Computed values

compound, system, method, remark, ground-state IAO charge of Si [e]
SiO2 on (001) silicon under 1.5% in-plane biaxial compression, Si atom (bonded to 4 Si at 2.32 to 2.34 Å; 2.8 Å from the defect's centre; 7.7 Å into the Si from the interface) at interstitial H (charge +1; 8.1 Å into the Si from the interface) in a stack, HSE06, one small model of the interface, 0.00